Computed values

We ran MACE-MPA-0 (machine-learned potential) on HfWCN [#156] and found that its average volume per atom is 11.2 Å^3/atom. We ran r²SCAN on platinum nickel silicide (PtNiSi2) [#26] (lattice fixed to that of PtPdSi2) and found that its mean density of states in a window of roughly ±0.2 eV centred on E_F is 0.289 states/eV per atom. When ordered Sn0.1Si0.4Ge0.5 [#119] (-2.4% equibiaxial strain in (001)) is calculated with HSE (remark: doubtful: the step to a band edge, which was taken from another method's bands, may not hold here), the computed E_g is 0.73 eV. We ran HSE06@PBE on ordered In0.25Ga0.25Al0.5N [#82] (at 10 GPa) and found that its computed E_g is 3.65 eV. We ran Stillinger-Weber (force field) on ordered Cd0.5Hg0.5Se0.25S0.25Te0.5 [#25] (ε_biax = -2.25% in the (010) plane, all other strains zero) and found that its energy relative to the unstrained structure is 10.44 meV/atom and its average in-plane stress (tensile positive) is -2.577 GPa. When ordered Ga0.8Al0.2P0.2As0.8 [#160] (-1% equibiaxial strain in (0001)) is calculated with SevenNet-0+D3(BJ) (machine-learned potential), the average volume per atom is 22.0 Å^3/atom. We ran r²SCAN on the Au-Bi compound Au2Bi [#194] (at 1.5 GPa) and found that its mean density of states in a window of roughly ±0.2 eV centred on E_F is 0.345 states/eV per atom. We ran GGA-PBEsol on the Ru-Co compound RuCo3 [#221] (remark: doubtful: it includes the strain energy of another functional's geometry) and found that its formation energy is 0.16 eV/atom. We ran LDA on ordered CdMnSe0.5Te1.5 [#8] and found that its largest atomic spin magnetic moment is 4.720 Bohr magnetons. We ran GGA-PBE on Zr3GeO8 [#38] (lattice fixed to that of Zr3HfO8) and found that its conduction-band effective mass is 0.68 m_e. We ran GGA-PBE on Hf2ZrC2N [#156] and found that its average volume per atom is 12.4 Å^3/atom. We ran GGA-PBE on a 2D sheet of ordered PtS0.5Se1.5 (under an in-plane biaxial strain of +2.4%) and found that its computed E_g is 1.21 eV. We ran GGA-PBEsol on lanthanum chromium nickel oxide (La2CrNiO6) [#225] and found that its computed E_g is 0.00 eV. When ordered MnSe0.5Te0.5 [#10] (+3% uniaxial strain parallel to [001]) is calculated with GGA-PBEsol, the net magnetic moment μ is 0.00 μB/atom. When AlBN2 [#156] (at 2 GPa) is calculated with r2SCAN+rVV10, the computed minimum direct energy gap is 1.427 eV. We ran PET-OMat-S+D3(BJ) (machine-learned potential) on GeSi2N4 [P21/m] (+0.8% uniaxial strain along [010]) and found that its average volume per atom is 11.1 Å^3/atom. When BAlP2 [#115] is calculated with r²SCAN, the stiffness matrix element C33 is 247.7 GPa and the stiffness matrix element C44 is 96.09 GPa. We ran GGA-PBE on a 2D sheet of GaAsP2 (ε_xx = +1.5%, other strain components zero, x ∥ shortest lattice vector) and found that its average nearest-neighbor distance is 2.349 Å, its vertical distance between the top and bottom atoms is 5.202 Å, its minimum distance from P to its nearest neighbors is 2.307 Å and its first-shell P bond distance (max.) is 2.451 Å. We ran GGA-PBEsol on tantalum ruthenium oxide (TaRuO4) [#14] (+3.6% [001] uniaxial strain, lateral dimensions fixed) and found that its average nearest-neighbor distance is 2.028 Å, its minimum distance from Ta to its nearest neighbors is 2.024 Å and its first-shell Ta bond distance (max.) is 2.047 Å. We ran PET-OMat-S (machine-learned potential) on Sb2RuFeO6 [#146] and found that its average volume per atom is 13.3 Å^3/atom. We ran GGA-PBE on a 2D sheet of Sb2Se3 (antimony selenide) (under an in-plane biaxial strain of -2%) and found that its average nearest-neighbor distance is 2.704 Å, its vertical distance between the top and bottom atoms is 6.100 Å, its minimum distance from Sb to its nearest neighbors is 2.625 Å and its first-shell Sb bond distance (max.) is 3.036 Å. When platinum nickel silicide (PtNiSi) [#119] is calculated with r²SCAN, the average volume per atom is 13.8 Å^3/atom. We ran PBE+D3(BJ) on NbMoS3Se [P3m1] (+0.5% uniaxial strain along [1-100]) and found that its cell parameter a is 3.269 Å, its c-axis lattice parameter is 12.07 Å, its ρ_calc is 5.429 g/cc, its average nearest-neighbor distance is 2.453 Å, its minimum distance from Se to its nearest neighbors is 2.534 Å and its first-shell Se bond distance (max.) is 2.538 Å. When ZrSn3S4Se4 [P3m1] is calculated with PBE+D3(BJ), the formation energy is -0.70 eV/atom.